| compound | symmetry | system | method | remark | result |
|---|---|---|---|---|---|
| orthorhombic GaInNAs | Pmc2_1 | (110) face, d_slab = 13.2 Å | N12 | doubtful: it includes the strain energy of another functional's geometry | specific surface energy 0.5 J m-2 |
| Sc3RuPt2 | - | (10-10) film, about 12 Å thick ({211} on the underlying cubic axes), with Pd for the outermost Pt | r2SCAN | - | density of states within about 0.2 eV of the Fermi energy 0.494 states/eV per atom |
| tetragonal Mo5Ta3 | I4mm | (100) face, d_slab = 11.2 Å | BEEF-vdW | - | work function Φ 4.7 eV |
| orthorhombic Al5Fe | Pmma | (001) face, d_slab = 6.9 Å | HSE06 | - | calculated band-gap energy 0.0 eV |
| monoclinic ZnTi8Sb2 | C2/m | (100) face, d_slab = 13.5 Å | LDA | - | work function Φ 4.3 eV |
| tetragonal Al4W2Sc | I4/mmm | substitutional Sn on the Al site (SnAl), substitution level 1/16 | PBEsol | - | density of states within about 0.4 eV of the Fermi energy 0.481 states/eV per atom |
| PtTe | P42/mmc | (101) surface, 13.6 Å film | HSE06 | doubtful: it includes the strain energy of another functional's geometry | specific surface energy 0.6 J m-2 |
| orthorhombic PdTa5 | Cmmm | - | PET-MAD-S 1.6 (machine-learned potential) | - | V/N 17 A^3/atom |
| tetragonal Ru3MoTi4 | P4/mmm | - | HSE06 | - | density of states within about 0.4 eV of the Fermi energy 0.441 states/eV per atom |
| orthorhombic Cs2As3 | Fmmm | neutral As interstitial (As_i), 30-atom host supercell, Cs-rich regime | PBEsol | doubtful | ΔE_f 1.8 eV |
| monoclinic SnInBa2As | P2_1/m | - | PBEsol | - | E_form -0.7 eV atom⁻¹ |
| La3PAs2 | Immm | - | WC | doubtful: it includes the strain energy of another functional's geometry | E_form -1.6 eV atom⁻¹ |
| rhombohedral PbSrSe2 | R-3m | (11-20) face, d_slab = 6.5 Å | MS0 | doubtful: it includes the strain energy of another functional's geometry | specific surface energy 0.7 J m-2 |
| hilgardite-1A (Ca2H2B5O10Cl) | - | neutral vacancy on the H sublattice (VH) (site 1 of 2), 40-atom simulation cell, with respect to the elemental phases | PBEsol | - | ΔE_f 3.0 eV |
| Ag2ZnSi2 | C2/m | - | PBEsol | - | density of states within about 0.4 eV of the Fermi energy 0.326 states/eV per atom |
| orthorhombic InScMgS4 | Imma | substitutional O on the S site (OS) (next to 1 In, 1 Mg and 2 Sc), substitution level 1/16 | r2SCAN | - | energy of substitution -1.3 eV |
| Ca2RuIr3Si4 | P-4m2 | Y substituting for Ca, 1 in 8 | PBEsol | - | density of states within about 0.4 eV of the Fermi energy 0.465 states/eV per atom |
| tetragonal Ga5PtRh4 | P4/mmm | (110) face, d_slab = 4.1 Å | LDA | - | calculated band-gap energy 0.0 eV |
| Pb2SnS3 | Pmmn | (010) surface, 6.2 Å film | PBEsol | - | electron affinity (EA) 3.7 eV |
| Au2Cu8Si | C2/m | - | HISS | - | calculated band-gap energy 0.0 eV |
| low-temperature orthorhombic NaCN | Pmmn | (001) face, d_slab = 9.7 Å | HISS | doubtful: it includes the strain energy of another functional's geometry | specific surface energy 0.5 J m-2 |
| CuCNS | P63mc | Cd substituting for Cu, 1 in 8 | PBEsol+D3(BJ) | doubtful: it includes the strain energy of another functional's geometry | energy of substitution 1.8 eV |
| monoclinic V2Ca3O8 | C2/m | substitutional Te on the vanadium site (Te_V), substitution level 1/8 | r2SCAN+rVV10 | - | net magnetic moment of the simulation cell (spin only) 1 μ_B; largest local magnetic moment (spin contribution) 0.309 μ_B |
| cubic Mg2C | Fm-3m | substitutional Pb on the Mg site (PbMg), substitution level 1/32 | LDA | doubtful | net magnetic moment of the simulation cell (spin only) 0.000 μ_B |
| monoclinic Ni3BaP2 | C2/m | - | PBEsol | - | elastic-constant Debye temperature T_D 355.3 K |
| monoclinic Bi3AsSe3 | P2_1/m | (010) face, d_slab = 8.4 Å | MACE-MPA-0+D3(BJ) (machine-learned potential) | - | specific surface energy 0.5 J m-2 |
| In3Al3P2As4 | C222 | - | PET-OMAD-S (machine-learned potential) | - | bulk modulus B_0 64 GPa |
| orthorhombic Sc5PBi2As2 | Imm2 | - | r2SCAN | - | density 5.993 g/cm3; mean distance to the closest neighbouring atom 2.763 Å; a-axis length 3.962 Å; length of lattice vector b 5.722 Å; c 20.13 Å; average bond length from Bi to its 6 closest atoms 2.908 Å |
| two-layer pseudowollastonite (CaSiO3) | C2/c | substitutional Sc on the Ca site (ScCa) (site 1 of 2), substitution level 1/6 | mBEEF | - | net magnetic moment of the simulation cell (spin only) 1 μ_B; largest local magnetic moment (spin contribution) 0.761 μ_B |
| monoclinic FeF2 | C2/m | (110) face, d_slab = 9.2 Å | HISS | not the ground state | magnetic moment 1.3 μB/atom |
| WGe2 | I4/mmm | Pd substituting for W, 1 in 9 | r2SCAN | - | energy of substitution 0.7 eV |
| tetragonal CoUP2 | P4/nmm | (100) face, d_slab = 3.6 Å | PBEsol+SOC | - | density of states within about 0.2 eV of the Fermi energy 1.834 states/eV per atom; largest local magnetic moment (spin contribution) 1.329 μ_B; largest absolute orbital contribution to an atom's magnetic moment 1.241 μ_B |